| Crystal | Space group | Theory | net spin moment [Bohr magnetons per atom] | experimental value |
|---|---|---|---|---|
| IrBa | R-3m | r2SCAN+rVV10 | 0.43 | - |
| MgV4O10·4H2O | P-1 | r2SCAN+U | 0.07 | - |
| Rh3PuB2 | P6/mmm | DFT-r2SCAN | 0.00 | - |
| CoRh2Se4 | C2/m | DFT-r2SCAN | 0.00 | - |
| Cr2NiCuO8 | C2/m | r2SCAN+U | 0.00 | - |
| SrRu2O6 | P-31m | DFT-r2SCAN | 0.00 | - |
| BiV | Pmma | r2SCAN+rVV10 | 0.04 | - |
| TiCr2AlC2 | P63/mmc | DFT-r2SCAN | 0.00 | - |
| BaFe3P3O12 | Imma | r2SCAN+U | 0.16 | - |
| La6CN2 | C2/m | r2SCAN+rVV10 | 0.10 | - |
| Bi5Ir2O12 | C2/m | DFT-r2SCAN | 0.00 | - |
| InScY14 | P4/mmm | DFT-r2SCAN | 0.00 | - |
| VMg2Br6 | P-31m | r2SCAN+U+rVV10 | 0.00 | - |
| V4SrO9 | P4/n | r2SCAN+U | 0.00 | - |
| U2SbN2 | I4/mmm | DFT-r2SCAN | 0.60 | - |
| Pu2TeCl2 | R-3m | r2SCAN+rVV10 | 0.00 | - |
| VPS4 | C2/m | r2SCAN+rVV10 | 0.00 | - |
| BaO6 | C2/c | DFT-r2SCAN | 0.57 | - |
| YTi2O5 | Pmmn | r2SCAN+U | 0.12 | - |
| CaFe2Ti2P6O24 | R3 | DFT-r2SCAN | 0.23 | - |
| NiBiTeO6 | P-31c | DFT-r2SCAN | 0.00 | - |
| Mn2LaBaO6 | P4/mmm | DFT-r2SCAN | 0.70 | saturation moment per atom 0.6 μB (A-site ordered perovskite, tetragonal, in 5 T field, magnetization) |
| Ti5Se4 | I4/m | DFT-r2SCAN | 0.00 | - |
| Mo2ZnO4 | Fd-3m | r2SCAN+U | 0.00 | - |
| MoCrO4 | Cmm2 | DFT-r2SCAN | 0.00 | - |
| InPbAg2Br8 | P2/m | r2SCAN+rVV10 | 0.06 | - |
| Ga2Sr3 | I4/mmm | r2SCAN+rVV10 | 0.00 | - |
| SrMo2P3O12 | R-3c | DFT-r2SCAN | 0.28 | - |
| RhAg2Cl6 | R-3 | r2SCAN+rVV10 | 0.11 | - |
| NiCaSr | P21/m | r2SCAN+rVV10 | 0.00 | - |
| OsOBrCl | Imm2 | r2SCAN+rVV10 | 0.00 | - |
| CrPdO2 | R-3m | DFT-r2SCAN | 0.00 | - |